{"compound": "AgOsO3", "space_group": "Fd-3m", "system": "wavelength: 555, thickness: 200", "method": "PBEsol, for the best-conducting or the mean polarisation", "Epl of the lowest plasmon mode (best-conducting or average polarization) [eV]": 1.86}
{"compound": "RbGaBr3", "space_group": "P21/c", "method": "r²SCAN+rVV10", "net magnetic moment μ [μB per atom]": 0.00}
{"compound": "calcium diantimonide (CaSb2)", "space_group": "P2_1/m", "method": "r²SCAN, from the optical spectrum", "plasma frequency of the conduction electrons [eV]": 1.89}
{"compound": "Ca1 Ge1 H1 Ni1", "space_group": "P4/nmm", "method": "DFT-r2SCAN", "r2SCAN plasma frequency [eV]": 4.34, "electrical resistivity of a square nanowire 8 nm wide at room temperature (r2SCAN) [uOhm cm]": 27.6, "Ziman resistivity ρe-ph at T = 77 K (r²SCAN) [uOhm cm]": 4.94, "relative temperature coefficient of the electron-phonon resistivity, d(ln ρ)/dT, at room temperature [% per K]": 0.36, "Drude mean free time of electrons at room temperature from the r2SCAN functional [fs]": 9.8, "resistivity anisotropy ρ_max/ρ_min (r2SCAN)": 9.41}
{"compound": "Sc3 Se8", "space_group": "R-3", "method": "DFT-r2SCAN", "maximum local moment m_max [Bohr magnetons]": 0.24, "Js [T]": 0.00, "magnetic energy difference ΔE = E_other − EFM (lowest-energy other order) [meV per magnetic atom]": -10}
{"compound": "Al1 B1 Be1 Ti2", "space_group": "Pmma", "method": "DFT-r2SCAN", "calculated E_gap [eV]": 0.00}
{"compound": "LiMgIn", "space_group": "P63/mmc", "system": "wavelength: 800, thickness: 10", "method": "DFT-PBEsol", "smallest eigenvalue of the plasma frequency tensor [eV]": 6.08, "middle principal plasma frequency normalised by the highest": 0.90, "reflectivity at 800 nm [%]": 81, "plasmonic figure of merit −ε′/ε″ at 800 nm": 1.37, "CIE L*": 89, "color coordinate a*": 2}
{"compound": "sodium hydrogen sulfide (NaSH)", "space_group": "P4mm", "method": "r²SCAN+rVV10", "ρ [g/cc]": 1.45, "decomposition energy (negative if stable) [meV atom⁻¹]": 94, "atomization energy per atom [eV atom⁻¹]": 2.91, "experiment": "NaSH (R-3m): density 1.79 g/cm³ (given as specific gravity)"}